ordered Mg₀.₅Zn₀.₅F₂ (100) surface (Cmmm), slab thickness = 6.7 Å by DFT (PBE) -> IP 9.16 eV
BiSb₅Se₃Te₆ (Cm), freestanding sheet, 1 layer thick by PBE+D3(BJ) -> IP 4.97 eV
ordered PbZr₀.₅Ti₀.₅O₃ (010) surface (Amm2), slab thickness = 16.0 Å by DFT-LDA -> IP 5.80 eV
SrSnS₂ (010) surface (P2₁/c), slab thickness = 11.7 Å by DFT (PBEsol) -> IP 3.82 eV
AgCu2Cl3 (I-4m2), (100) surface, 3.8 Å film by DFT (PBEsol) -> IP 4.88 eV
ordered In₀.₆Ga₀.₄P (100) surface (I4̄m2), slab thickness = 6.1 Å by DFT (PBE) -> IP 5.16 eV
PbZnO₂ (P4mm), freestanding sheet, 3L by DFT (PBE) (remark: doubtful) -> IP 4.12 eV
ordered In₀.₅Al₀.₅Sb (112̄0) surface (R3m), slab thickness = 4.5 Å by PBE+D3 -> IP 4.96 eV